First-principles data

When the etch step (*O)SiF3 + HCl(g) + H2O(g) → *OH + H2O(g) + SiClF3(g) (HCl breaking the last Si-O back bond, with H2O as the proton's relay; once the site has reacted with 2 HF) on amorphous SiO2 with a surface OH concentration of 4.1 × 10¹⁴ cm⁻² (site with one Si atom initially bonded to three F (1.56, 1.57, 1.57 Å) and one O (1.60 Å), 1.45 nm² surface cell) is calculated with RPBE//r²SCAN+rVV10 (remark: not checked against measurements; a proton is already shared or passed in the adsorbed state; one patch of a glass that a learned potential made; one site of one small amorphous model; the surface is metastable, as it has a lower form), the E_coads of both molecules before reaction (negative if bound) is -0.09 eV.
When the etch step (*N)2(*NH)TiF + HF(g) + H2O(g) → (*N)2TiF2···*NH2 + H2O(g) (HF adding across the Ti-N back bond (to *NH), with H2O as the proton's relay; Ti in place of the reacting Si atom) on β-Si3N4(0001) with surface group densities of 6.0 nm⁻² for NH2 and 6.0 nm⁻² for NH (1.50 nm² surface cell) is calculated with HSE06-D3(BJ)//r²SCAN+rVV10 with a CCSD(T) cluster correction (remark: not checked against measurements), the E_coads (both molecules before reaction, negative when bound) is -1.39 eV.